AM05 gives RbCo2As2 in I4/mmm (on the lattice of CsCo2As2) a density of states within about 0.2 eV of the Fermi level of 0.575 states/eV per atom. DFT (PBEsol) gives Fe2CoNi5 in Pmmm ((100)-plane biaxial strain: -2.4%, cell clamped out of plane) a density of states within about 0.2 eV of the Fermi level of 0.636 states/eV per atom, a spin polarisation near the Fermi level of -52.67 %, a largest spin moment on one atom of 2.700 μB, an energy relative to the unstrained cell of 20.67 meV/atom and a mean in-plane stress, positive in tension of -13.91 GPa.